Relaxed structures from a DFT study of S on N's site next to interstitial N in GaN (P63mc)

They can include metastable forms and reference structures, such as a clean host or a free molecule. Learned potentials proposed many of the starting structures, and made any amorphous part.

A periodic cell (Ga150N150S), relaxed in DD-r2SCAN (18.4% exact exchange):
301
Lattice="15.8551 0 0 -7.9275 13.7309 0 0 0 15.4707" pbc="T T T"
Ga 3.141 1.803 0.01
Ga 6.33 1.826 0.003
Ga 9.505 1.835 0
Ga 12.675 1.836 0.001
Ga 4.754 4.571 -0.001
Ga 7.924 4.579 0.002
Ga 11.091 4.582 0
Ga 3.176 7.32 0
Ga 6.345 7.328 -0.001
Ga 9.511 7.336 0.003
Ga 7.937 10.109 0.01
S -5.908 12.563 1.53
N 6.327 1.826 1.948
N 9.503 1.84 1.943
N 12.669 1.839 1.946
N -0.065 1.927 1.923
N -1.609 4.592 1.934
N 1.588 4.579 1.947
N 4.761 4.577 1.942
N 7.922 4.58 1.946
N 11.085 4.58 1.943
N -3.146 7.263 1.933
N 0.013 7.31 1.943
N 3.179 7.318 1.945
N 6.344 7.319 1.942
N 9.509 7.338 1.948
N -4.642 9.917 1.939
N -1.543 10.045 1.946
N 1.604 10.064 1.943
N 4.756 10.066 1.947
N -2.982 12.792 1.939
N 0.065 12.824 1.933
N 3.146 12.828 1.934
N 6.226 12.824 1.923
N 3.141 1.825 1.967
N 7.917 10.098 1.967
Ga 4.744 0.888 2.585
Ga 7.925 0.918 2.574
Ga 11.087 0.923 2.575
Ga 14.262 0.92 2.578
Ga -0.034 3.722 2.58
Ga 3.184 3.675 2.585
Ga 6.341 3.658 2.579
Ga 9.506 3.666 2.578
Ga 12.672 3.667 2.575
Ga -1.57 6.393 2.582
Ga 1.599 6.405 2.581
Ga 4.762 6.404 2.579
Ga 7.93 6.41 2.579
Ga 11.095 6.408 2.574
Ga -3.084 9.048 2.589
Ga 0.035 9.133 2.58
Ga 3.18 9.143 2.581
Ga 6.337 9.136 2.585
Ga 9.53 9.178 2.585
Ga -1.451 11.877 2.589
Ga 1.606 11.893 2.582
Ga 4.687 11.899 2.58
Ga -4.33 11.654 2.671
N -6.853 13.11 2.742
Ga 1.492 1.192 2.757
Ga 7.64 11.842 2.757
N 4.751 0.916 4.532
N 7.927 0.913 4.52
N 11.09 0.917 4.521
N 14.267 0.917 4.532
N -0.017 3.692 4.528
N 3.183 3.685 4.529
N 6.343 3.662 4.524
N 9.509 3.663 4.523
N 12.678 3.668 4.521
N -1.583 6.414 4.526
N 1.589 6.41 4.525
N 4.756 6.407 4.522
N 7.927 6.406 4.524
N 11.1 6.409 4.52
N -3.154 9.14 4.532
N 0.011 9.147 4.524
N 3.171 9.149 4.525
N 6.327 9.131 4.529
N 9.51 9.158 4.532
N -4.707 11.871 4.523
N -1.566 11.892 4.532
N 1.581 11.894 4.526
N 4.722 11.899 4.528
N 1.585 1.064 4.677
N 7.798 11.826 4.677
Ga -6.386 12.841 4.943
Ga 6.345 1.832 5.153
Ga 9.508 1.834 5.156
Ga 12.673 1.837 5.152
Ga -0.042 1.879 5.222
Ga 3.203 1.874 5.217
Ga -1.599 4.591 5.165
Ga 1.585 4.581 5.16
Ga 4.764 4.587 5.162
Ga 7.927 4.577 5.159
Ga 11.093 4.579 5.156
Ga -3.169 7.314 5.167
Ga 0.005 7.32 5.161
Ga 3.174 7.321 5.16
Ga 6.337 7.311 5.162
Ga 9.513 7.319 5.153
Ga -4.753 10.047 5.179
Ga 7.905 10.019 5.217
Ga -1.572 10.061 5.163
Ga 1.59 10.066 5.161
Ga 4.752 10.067 5.16
Ga -3.15 12.823 5.179
Ga 0.008 12.818 5.167
Ga 3.152 12.82 5.165
Ga 6.279 12.828 5.222
N -6.345 12.817 7.019
N -0.027 1.849 7.148
N 3.19 1.846 7.146
N 6.348 1.834 7.098
N 9.508 1.834 7.1
N 12.669 1.839 7.097
N -1.594 4.584 7.107
N 1.585 4.58 7.104
N 4.76 4.581 7.106
N 7.925 4.578 7.103
N 11.093 4.579 7.101
N -3.173 7.32 7.106
N 0.001 7.322 7.105
N 3.172 7.322 7.105
N 6.34 7.318 7.106
N 9.512 7.316 7.098
N 7.923 10.045 7.146
N -4.755 10.063 7.111
N -1.58 10.066 7.103
N 1.586 10.069 7.105
N 4.753 10.068 7.104
N -3.165 12.817 7.111
N 0.001 12.818 7.106
N 3.16 12.819 7.107
N 6.313 12.829 7.148
Ga 1.582 0.901 7.693
Ga 4.769 0.919 7.74
Ga 7.927 0.919 7.737
Ga 11.09 0.919 7.736
Ga -0.005 3.68 7.748
Ga 3.172 3.676 7.748
Ga 6.342 3.663 7.738
Ga 9.509 3.663 7.736
Ga 12.676 3.666 7.736
Ga -1.587 6.411 7.74
Ga 1.587 6.409 7.738
Ga 4.757 6.407 7.743
Ga 7.926 6.407 7.738
Ga 11.095 6.406 7.737
Ga 6.33 9.145 7.748
Ga 9.516 9.14 7.74
Ga -3.165 9.152 7.733
Ga 0.004 9.151 7.738
Ga 3.17 9.152 7.738
Ga -4.781 11.914 7.699
Ga -1.581 11.895 7.733
Ga 1.582 11.899 7.74
Ga 4.738 11.895 7.748
Ga 7.938 11.91 7.693
Ga 14.245 0.929 7.752
N 1.581 0.917 9.662
N 4.767 0.919 9.674
N 7.926 0.917 9.681
N 11.091 0.918 9.68
N 14.25 0.926 9.683
N -0.003 3.68 9.684
N 3.171 3.675 9.685
N 6.341 3.662 9.684
N 9.51 3.663 9.681
N 12.678 3.666 9.68
N -1.586 6.411 9.682
N 1.586 6.41 9.682
N 4.756 6.408 9.686
N 7.926 6.408 9.684
N 11.096 6.408 9.681
N -3.163 9.149 9.671
N 6.33 9.147 9.685
N 9.515 9.143 9.674
N 0.003 9.152 9.68
N 3.169 9.151 9.682
N -4.759 11.901 9.662
N -1.577 11.895 9.671
N 1.582 11.898 9.682
N 4.739 11.893 9.684
N 7.924 11.903 9.662
Ga -0.012 1.841 10.276
Ga 3.176 1.837 10.278
Ga 6.344 1.833 10.319
Ga 9.508 1.834 10.316
Ga 12.671 1.838 10.319
Ga -1.593 4.582 10.315
Ga 1.586 4.583 10.319
Ga 4.757 4.579 10.321
Ga 7.925 4.578 10.316
Ga 11.094 4.579 10.316
Ga -3.172 7.322 10.312
Ga 0.001 7.323 10.314
Ga 3.171 7.323 10.317
Ga 6.34 7.321 10.321
Ga 9.511 7.32 10.319
Ga -4.754 10.059 10.279
Ga -1.581 10.067 10.308
Ga 1.586 10.068 10.314
Ga 4.751 10.066 10.319
Ga 7.925 10.062 10.278
Ga -6.346 12.817 10.287
Ga -3.161 12.818 10.279
Ga 0 12.817 10.312
Ga 3.163 12.819 10.315
Ga 6.327 12.821 10.276
N 3.188 1.844 12.22
N -0.029 1.852 12.215
N -4.75 10.038 12.216
N 7.924 10.047 12.22
N -3.141 12.825 12.216
N 6.309 12.83 12.215
N 6.34 1.832 12.263
N 9.507 1.834 12.259
N 12.671 1.838 12.26
N -1.595 4.581 12.256
N 1.587 4.577 12.262
N 4.757 4.578 12.265
N 7.924 4.579 12.261
N 11.092 4.58 12.259
N -3.171 7.317 12.254
N 0.003 7.321 12.257
N 3.172 7.322 12.261
N 6.341 7.321 12.265
N 9.511 7.324 12.263
N -1.58 10.066 12.251
N 1.589 10.067 12.257
N 4.757 10.068 12.262
N -6.343 12.816 12.262
N 0.005 12.818 12.254
N 3.162 12.821 12.256
Ga 1.576 0.98 12.786
Ga -4.699 11.866 12.783
Ga 7.867 11.876 12.786
Ga 4.752 0.913 12.884
Ga 7.924 0.916 12.893
Ga 11.09 0.919 12.893
Ga 14.259 0.921 12.874
Ga -0.008 3.673 12.882
Ga 3.174 3.662 12.896
Ga 6.342 3.661 12.897
Ga 9.509 3.664 12.893
Ga 12.677 3.667 12.893
Ga -1.584 6.409 12.888
Ga 1.588 6.407 12.894
Ga 4.757 6.407 12.897
Ga 7.927 6.408 12.897
Ga 11.096 6.41 12.893
Ga -3.162 9.145 12.882
Ga 0.005 9.151 12.89
Ga 3.173 9.152 12.894
Ga 6.343 9.151 12.896
Ga 9.512 9.158 12.884
Ga -1.573 11.896 12.882
Ga 1.585 11.898 12.888
Ga 4.743 11.902 12.882
N 1.556 0.985 14.719
N -4.679 11.855 14.706
N 7.853 11.89 14.718
N 4.74 0.905 14.838
N 7.92 0.915 14.838
N 11.09 0.919 14.837
N 14.259 0.921 14.824
N 3.17 3.646 14.844
N -0.007 3.676 14.823
N 6.34 3.657 14.84
N 9.508 3.664 14.837
N 12.676 3.667 14.837
N -1.578 6.408 14.828
N 1.593 6.403 14.837
N 4.761 6.405 14.84
N 7.93 6.411 14.84
N 11.095 6.414 14.838
N -3.151 9.14 14.824
N 0.014 9.146 14.834
N 3.178 9.149 14.837
N 6.355 9.162 14.844
N 9.513 9.173 14.838
N -1.563 11.889 14.824
N 1.589 11.893 14.828
N 4.74 11.899 14.823
Ga -6.359 12.825 14.923
Ga -0.016 1.848 15.453
Ga -1.592 4.582 15.463
Ga 1.585 4.572 15.469
Ga -3.163 7.313 15.462
Ga 0.007 7.316 15.468
Ga -4.734 10.058 15.457
Ga -1.57 10.06 15.465
Ga 1.595 10.066 15.468
Ga 4.761 10.071 15.469
Ga -3.15 12.801 15.457
Ga 0.012 12.813 15.462
Ga 3.163 12.818 15.463
Ga 6.318 12.82 15.453

A periodic cell (Ga150N150S, charge +1, net moment 1 μB), relaxed in r2SCAN:
301
Lattice="15.919 0 0 -7.9595 13.7863 0 0 0 15.5531" pbc="T T T"
Ga 3.173 1.819 0.003
Ga 6.366 1.839 0.002
Ga 9.545 1.845 -0.001
Ga 12.721 1.846 0
Ga 1.591 4.589 0
Ga 7.958 4.6 0.001
Ga 11.135 4.602 0
Ga 3.185 7.347 -0.001
Ga 9.548 7.364 0.003
Ga 7.959 10.14 0.007
S -6.011 12.395 1.489
N -0.06 1.918 1.949
N -1.614 4.61 1.946
N -3.167 7.31 1.944
N -3.007 12.864 1.948
N 0.055 12.882 1.941
N 3.137 12.883 1.942
N 6.199 12.88 1.932
N 3.166 1.815 1.969
N 6.361 1.842 1.957
N 9.542 1.854 1.951
N 12.713 1.854 1.953
N 1.593 4.589 1.957
N 4.777 4.589 1.952
N 7.957 4.606 1.953
N 11.13 4.608 1.952
N 0.009 7.339 1.952
N 3.185 7.343 1.952
N 6.361 7.34 1.951
N 9.547 7.381 1.957
N -4.673 10.011 1.957
N -1.555 10.094 1.956
N 1.601 10.105 1.951
N 4.76 10.103 1.956
N 7.919 10.123 1.976
N -7.001 13.203 2.442
Ga 4.786 0.91 2.609
Ga 7.962 0.928 2.59
Ga 11.126 0.929 2.59
Ga 14.296 0.929 2.593
Ga -0.034 3.735 2.599
Ga 3.196 3.687 2.597
Ga 6.372 3.68 2.594
Ga 9.545 3.686 2.593
Ga 12.719 3.688 2.591
Ga -1.581 6.423 2.596
Ga 1.6 6.428 2.595
Ga 4.773 6.425 2.594
Ga 7.961 6.441 2.593
Ga 11.136 6.441 2.59
Ga -3.1 9.103 2.604
Ga 0.029 9.17 2.594
Ga 3.179 9.174 2.594
Ga 6.337 9.158 2.599
Ga 9.557 9.223 2.601
Ga -1.459 11.932 2.602
Ga 1.599 11.94 2.597
Ga 4.668 11.939 2.595
Ga -4.322 11.749 2.733
Ga 7.596 11.868 2.742
Ga 1.529 1.189 2.756
N 7.96 0.919 4.544
N 11.136 0.92 4.543
N 6.369 3.68 4.546
N 9.549 3.681 4.545
N 12.73 3.683 4.544
N -1.59 6.437 4.548
N 1.594 6.431 4.547
N 4.774 6.432 4.545
N 7.959 6.438 4.545
N 11.143 6.44 4.543
N 0.008 9.184 4.546
N 3.181 9.185 4.547
N 1.589 11.942 4.548
N 4.776 0.921 4.56
N 14.324 0.92 4.553
N -0.01 3.69 4.553
N 3.189 3.682 4.55
N -3.171 9.186 4.554
N 6.357 9.182 4.553
N 9.551 9.203 4.554
N -4.744 11.944 4.574
N -1.578 11.943 4.555
N 4.753 11.946 4.552
N 7.894 11.916 4.645
N 1.595 0.994 4.664
Ga -6.389 12.883 5.144
Ga 6.378 1.846 5.187
Ga 9.549 1.845 5.185
Ga 12.722 1.847 5.182
Ga -0.034 1.869 5.239
Ga 3.212 1.866 5.241
Ga -1.602 4.604 5.193
Ga 1.592 4.598 5.191
Ga 4.781 4.601 5.19
Ga 7.96 4.6 5.187
Ga 11.138 4.6 5.185
Ga -3.182 7.344 5.194
Ga 0.004 7.348 5.19
Ga 3.184 7.349 5.189
Ga 6.362 7.344 5.19
Ga 9.551 7.351 5.182
Ga -4.771 10.086 5.215
Ga -1.576 10.103 5.194
Ga 1.595 10.106 5.19
Ga 4.766 10.106 5.191
Ga 7.946 10.075 5.229
Ga -3.15 12.885 5.228
Ga 0.011 12.872 5.196
Ga 3.168 12.872 5.194
Ga 6.317 12.885 5.238
N 6.373 1.843 7.137
N 9.549 1.843 7.137
N 12.725 1.845 7.134
N -1.598 4.599 7.142
N 1.592 4.596 7.141
N 4.777 4.597 7.141
N 7.958 4.599 7.139
N 11.139 4.599 7.137
N 6.365 7.349 7.14
N -3.185 7.35 7.141
N 0.001 7.35 7.14
N 3.184 7.351 7.14
N 9.551 7.35 7.133
N -1.586 10.107 7.14
N 1.592 10.109 7.141
N 4.771 10.109 7.14
N -6.368 12.866 7.116
N 0.003 12.871 7.142
N 3.176 12.871 7.142
N -0.015 1.847 7.175
N 3.195 1.846 7.177
N -4.773 10.107 7.153
N 7.955 10.099 7.167
N -3.177 12.87 7.161
N 6.35 12.875 7.173
Ga 1.59 0.918 7.772
Ga 4.79 0.928 7.788
Ga 7.962 0.923 7.78
Ga 11.137 0.924 7.778
Ga 14.307 0.931 7.79
Ga -0.004 3.692 7.787
Ga 3.186 3.69 7.789
Ga 6.369 3.68 7.781
Ga 9.549 3.68 7.778
Ga 12.728 3.681 7.779
Ga -1.592 6.435 7.781
Ga 1.593 6.434 7.781
Ga 4.775 6.433 7.782
Ga 7.958 6.434 7.779
Ga 11.141 6.433 7.779
Ga -3.174 9.185 7.777
Ga 0.005 9.186 7.78
Ga 3.181 9.187 7.78
Ga 6.355 9.183 7.784
Ga 9.551 9.179 7.781
Ga -1.579 11.942 7.78
Ga 1.59 11.946 7.781
Ga 4.757 11.942 7.785
Ga -4.781 11.952 7.775
Ga 7.958 11.95 7.771
N 1.589 0.918 9.736
N 4.786 0.925 9.729
N 7.959 0.921 9.731
N 11.138 0.922 9.73
N 14.312 0.929 9.73
N -0.002 3.689 9.733
N 3.184 3.687 9.735
N 6.367 3.679 9.733
N 9.549 3.679 9.73
N 12.73 3.68 9.73
N -1.591 6.434 9.731
N 1.592 6.433 9.732
N 4.775 6.433 9.734
N 7.958 6.435 9.732
N 11.141 6.435 9.731
N -3.174 9.185 9.723
N 0.003 9.187 9.73
N 3.182 9.187 9.731
N 6.357 9.185 9.729
N 9.551 9.181 9.723
N -4.776 11.948 9.736
N -1.581 11.942 9.725
N 1.59 11.946 9.73
N 4.761 11.942 9.729
N 7.956 11.95 9.735
Ga -0.016 1.85 10.344
Ga 3.194 1.848 10.346
Ga -4.772 10.09 10.338
Ga 7.955 10.094 10.341
Ga -3.164 12.874 10.338
Ga 6.345 12.875 10.339
Ga 6.374 1.844 10.375
Ga 9.549 1.842 10.37
Ga 12.722 1.846 10.373
Ga -1.598 4.599 10.37
Ga 1.592 4.6 10.375
Ga 4.778 4.598 10.375
Ga 7.959 4.598 10.371
Ga 11.139 4.598 10.37
Ga -3.183 7.348 10.367
Ga 6.365 7.349 10.373
Ga 9.55 7.347 10.373
Ga 0.001 7.351 10.369
Ga 3.183 7.351 10.371
Ga -1.586 10.105 10.365
Ga 1.593 10.108 10.368
Ga 4.77 10.106 10.371
Ga -6.371 12.868 10.364
Ga 0.005 12.869 10.368
Ga 3.175 12.87 10.368
N 6.369 1.841 12.327
N 9.547 1.843 12.322
N 12.724 1.845 12.324
N -0.027 1.856 12.293
N 3.204 1.852 12.296
N -1.599 4.597 12.321
N 1.593 4.592 12.327
N 4.777 4.596 12.328
N 7.957 4.598 12.324
N 11.138 4.599 12.322
N -3.182 7.344 12.318
N 0.003 7.349 12.321
N 3.184 7.35 12.324
N 6.365 7.349 12.326
N 9.549 7.354 12.327
N -4.768 10.071 12.284
N -1.586 10.106 12.317
N 1.594 10.107 12.32
N 4.775 10.107 12.322
N 7.953 10.081 12.289
N -3.146 12.879 12.284
N 0.007 12.871 12.318
N 3.173 12.873 12.317
N 6.328 12.883 12.284
N -6.369 12.864 12.363
Ga -4.698 11.903 12.835
Ga 1.586 0.996 12.865
Ga 7.877 11.912 12.852
Ga 4.78 0.92 12.954
Ga 7.961 0.921 12.961
Ga 11.135 0.923 12.96
Ga 14.313 0.926 12.951
Ga -0.009 3.689 12.957
Ga 3.189 3.683 12.965
Ga 6.37 3.679 12.964
Ga 9.548 3.68 12.961
Ga 12.727 3.682 12.962
Ga -1.589 6.432 12.957
Ga 1.593 6.432 12.962
Ga 4.775 6.433 12.964
Ga 7.958 6.434 12.964
Ga 11.141 6.434 12.961
Ga -3.169 9.175 12.951
Ga 0.007 9.185 12.958
Ga 3.183 9.186 12.961
Ga 6.36 9.182 12.964
Ga 9.549 9.19 12.956
Ga -1.571 11.942 12.951
Ga 1.592 11.944 12.955
Ga 4.753 11.946 12.95
N 1.576 0.969 14.83
N -4.684 11.902 14.777
N 7.878 11.938 14.801
N 4.768 0.91 14.917
N 7.955 0.92 14.915
N 11.135 0.922 14.913
N 14.317 0.924 14.91
N -0.005 3.679 14.909
N 3.183 3.661 14.922
N 6.367 3.675 14.917
N 9.547 3.682 14.913
N 12.728 3.682 14.914
N -1.585 6.43 14.908
N 1.596 6.425 14.915
N 4.777 6.43 14.916
N 7.961 6.44 14.917
N 11.139 6.443 14.916
N -3.162 9.176 14.904
N 0.011 9.181 14.911
N 3.186 9.183 14.913
N 6.373 9.197 14.92
N 9.551 9.213 14.921
N -1.568 11.938 14.903
N 1.593 11.94 14.904
N 4.753 11.944 14.9
Ga -6.375 12.861 14.9
Ga -0.017 1.846 15.549
Ga -1.598 4.597 15.547
Ga -3.175 7.34 15.545
Ga -4.748 10.089 15.531
Ga -1.573 10.101 15.548
Ga 1.598 10.105 15.549
Ga -3.151 12.858 15.535
Ga 0.015 12.867 15.543
Ga 3.17 12.87 15.544
Ga 6.329 12.874 15.535
Ga 4.775 4.591 15.551
Ga 0.006 7.344 15.551
Ga 6.367 7.355 15.551
Ga 4.771 10.109 15.55

A periodic cell (Ga150N150S), relaxed in r2SCAN:
301
Lattice="15.919 0 0 -7.9595 13.7863 0 0 0 15.5531" pbc="T T T"
Ga 3.155 1.811 0.011
Ga 6.356 1.833 0.004
Ga 9.543 1.842 0.001
Ga 12.726 1.843 0.002
Ga 1.592 4.591 -0.001
Ga 4.773 4.59 0
Ga 7.956 4.597 0.003
Ga 11.135 4.6 0.001
Ga 3.189 7.35 0.001
Ga 6.371 7.358 0
Ga 9.55 7.365 0.004
Ga 4.78 10.112 -0.001
Ga 7.969 10.149 0.011
S -5.931 12.614 1.542
N -0.067 1.935 1.931
N -1.616 4.611 1.943
N -3.159 7.291 1.942
N -4.661 9.956 1.948
N -2.993 12.845 1.948
N 0.065 12.876 1.942
N 3.158 12.88 1.943
N 6.25 12.877 1.931
N 3.154 1.833 1.976
N 6.352 1.833 1.958
N 9.541 1.848 1.953
N 12.72 1.847 1.955
N 1.594 4.597 1.957
N 4.78 4.596 1.952
N 7.954 4.598 1.955
N 11.13 4.599 1.953
N 0.013 7.339 1.953
N 3.192 7.348 1.954
N 6.369 7.348 1.952
N 9.548 7.368 1.958
N -1.549 10.085 1.956
N 1.61 10.105 1.953
N 4.775 10.107 1.957
N 7.949 10.138 1.976
Ga 4.763 0.892 2.6
Ga 7.957 0.921 2.589
Ga 11.132 0.927 2.59
Ga 14.318 0.924 2.593
Ga -0.035 3.738 2.595
Ga 3.196 3.69 2.6
Ga 6.366 3.672 2.593
Ga 9.544 3.68 2.593
Ga 12.723 3.682 2.59
Ga -1.576 6.419 2.597
Ga 1.605 6.431 2.596
Ga 4.781 6.43 2.594
Ga 7.962 6.436 2.593
Ga 11.14 6.435 2.589
Ga -3.096 9.085 2.604
Ga 0.035 9.17 2.595
Ga 3.192 9.18 2.596
Ga 6.362 9.173 2.6
Ga 9.568 9.216 2.6
Ga -1.456 11.925 2.604
Ga 1.612 11.941 2.597
Ga 4.705 11.947 2.595
Ga -4.346 11.7 2.686
Ga 1.497 1.2 2.772
Ga 7.669 11.889 2.772
N -6.882 13.164 2.765
N 7.959 0.917 4.543
N 11.135 0.92 4.544
N 6.368 3.677 4.547
N 9.548 3.678 4.546
N 12.73 3.683 4.544
N -1.589 6.44 4.549
N 1.596 6.436 4.548
N 4.776 6.433 4.545
N 7.959 6.432 4.547
N 11.145 6.435 4.543
N 0.011 9.184 4.547
N 3.183 9.186 4.548
N -4.724 11.918 4.546
N 1.588 11.942 4.549
N 4.77 0.92 4.556
N 14.325 0.92 4.555
N -0.017 3.707 4.551
N 3.196 3.701 4.553
N -3.167 9.177 4.555
N 6.353 9.168 4.553
N 9.548 9.195 4.556
N -1.571 11.94 4.555
N 4.74 11.947 4.551
N 1.592 1.071 4.701
N 7.828 11.871 4.701
Ga -6.412 12.892 4.965
Ga 6.371 1.839 5.182
Ga 9.547 1.842 5.185
Ga 12.725 1.844 5.18
Ga 3.216 1.883 5.246
Ga -1.605 4.61 5.193
Ga 1.591 4.6 5.188
Ga 4.783 4.606 5.191
Ga 7.959 4.596 5.187
Ga 11.138 4.597 5.185
Ga -3.182 7.343 5.195
Ga 0.005 7.35 5.19
Ga 6.362 7.341 5.191
Ga 9.552 7.349 5.182
Ga 3.186 7.351 5.189
Ga -4.772 10.087 5.208
Ga -1.578 10.102 5.191
Ga 1.597 10.107 5.19
Ga 4.772 10.108 5.188
Ga 7.937 10.059 5.246
Ga -3.162 12.875 5.208
Ga 0.009 12.87 5.195
Ga 3.165 12.871 5.193
Ga -0.042 1.887 5.251
Ga 6.304 12.879 5.251
N 6.373 1.842 7.135
N 9.547 1.842 7.137
N 12.72 1.847 7.134
N -1.601 4.602 7.144
N 1.591 4.598 7.141
N 4.779 4.6 7.143
N 7.957 4.596 7.14
N 11.138 4.597 7.137
N -3.186 7.35 7.143
N 6.365 7.347 7.143
N 9.551 7.345 7.135
N 0.001 7.352 7.141
N 3.185 7.352 7.142
N -4.774 10.103 7.147
N -1.586 10.106 7.14
N 1.593 10.11 7.141
N 4.773 10.109 7.141
N -6.371 12.869 7.052
N -3.177 12.869 7.147
N 0.001 12.87 7.143
N 3.173 12.871 7.144
N -0.027 1.856 7.185
N 3.203 1.854 7.183
N 7.956 10.085 7.183
N 6.338 12.881 7.185
Ga 1.588 0.904 7.734
Ga -4.8 11.962 7.74
Ga 7.971 11.958 7.734
Ga 4.789 0.923 7.783
Ga 7.959 0.922 7.779
Ga 11.135 0.923 7.778
Ga 14.302 0.933 7.794
Ga -0.005 3.695 7.79
Ga 3.185 3.691 7.79
Ga 6.367 3.677 7.78
Ga 9.548 3.678 7.778
Ga 12.728 3.681 7.778
Ga -1.593 6.437 7.782
Ga 1.593 6.435 7.78
Ga 4.776 6.433 7.785
Ga 7.958 6.433 7.78
Ga 11.14 6.432 7.779
Ga -3.178 9.189 7.775
Ga 0.004 9.188 7.78
Ga 3.183 9.189 7.78
Ga 6.356 9.182 7.79
Ga 9.554 9.177 7.783
Ga -1.587 11.943 7.775
Ga 1.588 11.947 7.782
Ga 4.757 11.943 7.79
N 1.588 0.92 9.711
N 4.786 0.923 9.725
N 7.958 0.921 9.732
N 11.136 0.922 9.731
N 14.308 0.93 9.733
N -0.002 3.694 9.734
N 3.183 3.69 9.735
N 6.366 3.677 9.734
N 9.548 3.678 9.732
N 12.729 3.681 9.731
N -1.592 6.437 9.732
N 1.593 6.436 9.732
N 4.775 6.433 9.737
N 7.958 6.434 9.734
N 11.141 6.434 9.732
N -3.175 9.186 9.722
N 0.003 9.189 9.73
N 3.182 9.188 9.732
N 6.355 9.184 9.735
N 9.553 9.18 9.725
N -4.778 11.949 9.711
N -1.584 11.943 9.722
N 1.589 11.946 9.732
N 4.759 11.941 9.734
N 7.956 11.951 9.711
Ga -0.012 1.848 10.332
Ga 3.189 1.844 10.334
Ga -4.773 10.1 10.334
Ga 7.957 10.102 10.334
Ga -6.371 12.869 10.342
Ga -3.174 12.87 10.334
Ga 6.353 12.872 10.332
Ga 6.369 1.841 10.375
Ga 9.547 1.841 10.371
Ga 12.722 1.845 10.375
Ga -1.599 4.6 10.37
Ga 1.592 4.601 10.375
Ga 4.777 4.598 10.377
Ga 7.957 4.597 10.372
Ga 11.138 4.598 10.371
Ga 9.55 7.35 10.375
Ga -3.185 7.351 10.367
Ga 0.001 7.352 10.37
Ga 3.184 7.352 10.373
Ga 6.366 7.351 10.377
Ga -1.588 10.107 10.364
Ga 1.593 10.108 10.37
Ga 4.77 10.106 10.375
Ga 0 12.868 10.367
Ga 3.176 12.871 10.37
N 6.365 1.839 12.328
N 9.545 1.842 12.324
N 12.722 1.846 12.324
N -0.029 1.859 12.279
N 3.201 1.852 12.285
N -1.601 4.6 12.32
N 1.594 4.595 12.326
N 4.777 4.597 12.329
N 7.956 4.597 12.325
N 11.137 4.599 12.324
N -3.184 7.347 12.318
N 0.003 7.35 12.321
N 3.185 7.352 12.325
N 6.367 7.351 12.329
N 9.549 7.354 12.328
N -4.769 10.079 12.281
N -1.586 10.106 12.315
N 1.595 10.108 12.321
N 4.776 10.108 12.326
N 7.956 10.088 12.285
N -6.368 12.867 12.324
N -3.154 12.877 12.281
N 0.005 12.87 12.318
N 3.175 12.873 12.32
N 6.335 12.882 12.279
Ga 14.317 0.925 12.944
Ga 1.582 0.983 12.856
Ga -4.719 11.915 12.853
Ga 7.899 11.924 12.856
Ga 4.771 0.917 12.953
Ga 7.956 0.919 12.963
Ga 11.135 0.923 12.963
Ga -0.008 3.687 12.951
Ga 3.186 3.676 12.965
Ga 6.367 3.676 12.966
Ga 9.547 3.679 12.963
Ga 12.728 3.681 12.963
Ga -1.59 6.435 12.957
Ga 1.594 6.433 12.964
Ga 4.776 6.433 12.966
Ga 7.959 6.434 12.966
Ga 11.141 6.436 12.963
Ga -3.174 9.182 12.951
Ga 0.005 9.187 12.96
Ga 3.186 9.189 12.964
Ga 6.369 9.188 12.965
Ga 9.551 9.195 12.953
Ga -1.579 11.944 12.951
Ga 1.592 11.946 12.957
Ga 4.762 11.949 12.951
N 1.563 0.989 14.797
N -4.698 11.903 14.784
N 7.884 11.938 14.797
N 4.759 0.909 14.916
N 7.952 0.918 14.916
N 11.135 0.923 14.915
N 14.316 0.925 14.903
N -0.007 3.691 14.901
N 3.182 3.661 14.921
N 6.366 3.672 14.918
N 9.546 3.679 14.915
N 12.727 3.682 14.915
N -1.585 6.433 14.906
N 1.599 6.429 14.915
N 4.78 6.431 14.918
N 7.962 6.437 14.918
N 11.14 6.44 14.916
N -3.164 9.177 14.902
N 0.014 9.183 14.912
N 3.191 9.186 14.915
N 6.38 9.199 14.922
N 9.551 9.21 14.916
N -1.57 11.937 14.902
N 1.595 11.941 14.906
N 4.759 11.947 14.901
Ga -6.385 12.877 15.01
Ga -0.017 1.856 15.536
Ga -1.598 4.601 15.546
Ga -3.175 7.343 15.545
Ga -4.754 10.098 15.54
Ga -1.577 10.101 15.549
Ga -3.163 12.853 15.54
Ga 0.012 12.864 15.545
Ga 3.176 12.87 15.546
Ga 6.343 12.873 15.536
Ga 0.007 7.346 15.551
Ga 1.601 10.107 15.551
